DFT results

second intermediate in the aqueous cleavage of the Si-N bond of Si(NH2)3-N(CH3)2 (a cluster model of SiCN) by acid hydrolysis with H3O⁺, 3 further explicit waters, etchant at 1 mol/L, associative path; at this point: adduct | B3LYP-D4/C-PCM | length of the Si–N bond to the leaving group 1.996 Å | new Si–O bond length 1.661 Å | new bond–leaving group bond angle 89 °
transition state in the aqueous cleavage of the Si-N bond of Si(CH3)3-NHSiH3 (a cluster model of SiCN) by water, 3 further explicit waters, in pure water, direct path with no adduct; at this point: Si-O forms, Si-N breaks and H transfer | B3LYP-D4/C-PCM | length of the Si–N bond to the leaving group 1.949 Å | modulus of the imaginary frequency ω$_i$ 101 cm⁻¹ | r(Si–O, forming) 2.503 Å | ∠(incoming group···central atom–leaving group) 173 °
intermediate in the aqueous cleavage of the Si-N bond of Si(OH)3-NHSiH3 (a cluster model of silicon nitride) by F⁻, no further explicit waters, etchant at 1 mol/L, associative path; at this point: adduct | B3LYP-D4/C-PCM | length of the Si–N bond to the leaving group 1.741 Å | new Si–F bond length 1.806 Å | new bond–leaving group bond angle 87 °
the first transition state in the aqueous cleavage of the Si-N bond of Si(NH2)3-NH2 (a cluster model of silicon nitride) by H3PO4, 3 further explicit waters, etchant at 1 mol/L, associative path; at this point: Si-O forms and H transfer | B3LYP-D4/C-PCM | length of the Si–N bond to the leaving group 1.690 Å | modulus of the imaginary frequency ω$_i$ 34 cm⁻¹ | r(Si–O, forming) 2.772 Å | ∠(incoming group···central atom–leaving group) 78 °
the fourth transition state in the aqueous cleavage of the Si-N bond of Si(NHSiH3)2F-NHSiH3 (a cluster model of silicon nitride) by HF with H3O⁺, 3 further explicit waters, etchant at 1 mol/L, its parts already together, associative path; at this point: H transfer | B3LYP-D4/C-PCM | length of the Si–N bond to the leaving group 1.769 Å | modulus of the imaginary frequency ω$_i$ 445 cm⁻¹
first intermediate in the aqueous cleavage of the Si-N bond of Si(NH2)(OH)2-N(SiH3)2 (a cluster model of silicon nitride) by acid hydrolysis with H3O⁺, 3 further explicit waters, etchant at 1 mol/L, associative path; at this point: adduct | B3LYP-D4/C-PCM | length of the Si–N bond to the leaving group 1.739 Å
first transition state in the aqueous cleavage of the Si-N bond of Si(NH2)3-NHSiH3 (a cluster model of silicon nitride) by water (helped by acetic acid), 3 further explicit waters, etchant at 1 mol/L, associative path; at this point: Si-O forms | B3LYP-D4/C-PCM | length of the Si–N bond to the leaving group 1.713 Å | modulus of the imaginary frequency ω$_i$ 102 cm⁻¹ | r(Si–O, forming) 2.410 Å | ∠(incoming group···central atom–leaving group) 86 °
fifth transition state in the aqueous cleavage of the Si-N bond of Si(NH2)3-N(CH3)SiH3 (a cluster model of SiCN) by HF with H3O⁺, 3 further explicit waters, etchant at 1 mol/L, its parts already together, associative path; at this point: H transfer | B3LYP-D4/C-PCM | length of the Si–N bond to the leaving group 1.992 Å | modulus of the imaginary frequency ω$_i$ 992 cm⁻¹
intermediate 1 for Si-N cleavage of Si(NH$_2$)$_3$-NHSi(NH$_2$)$_3$ (Si3N4 cluster model) by H$_3$PO$_4$ in aqueous solution, 3 further explicit waters, etchant at 1 mol/L, associative path; at this point: adduct | B3LYP-D4/C-PCM | length of the Si–N bond to the leaving group 1.748 Å | new Si–O bond length 1.749 Å | new bond–leaving group bond angle 90 °
fifth transition state in the aqueous cleavage of the Si-N bond of SiF2-NH in the ring SiF2NH(SiH2NH)2 (a cluster model of silicon nitride) by acid hydrolysis with H3O⁺, 3 further explicit waters, etchant at 1 mol/L, associative path; at this point: Si-O forms | B3LYP-D4/C-PCM | length of the Si–N bond to the leaving group 1.836 Å | modulus of the imaginary frequency ω$_i$ 83 cm⁻¹ | r(Si–O, forming) 2.893 Å | ∠(incoming group···central atom–leaving group) 163 °
transition state of the gas-phase silylation Nb((CH3)3CN)(N(CH3)2)3 + Si2H6 → Nb((CH3)3CN)(N(CH3)2)2(SiH3) + SiH3N(CH3)2, along the singlet reaction coordinate | ωB97X-D3(BJ) | length of the developing silicon–nitrogen bond 1.86 Å | Mayer bond order of the incipient Si···N bond 0.73
TS3 for Si–N cleavage in Si(NH$_2$)F$_2$-N(SiH$_3$)$_2$ (Si3N4 cluster model) by HF$_2$⁻ in water, 3 further explicit waters, etchant at 1 mol/L, associative path; at this point: Si-O forms | B3LYP-D4/C-PCM | length of the Si–N bond to the leaving group 1.739 Å | modulus of the imaginary frequency ω$_i$ 71 cm⁻¹ | r(Si–O, forming) 3.050 Å | ∠(incoming group···central atom–leaving group) 180 °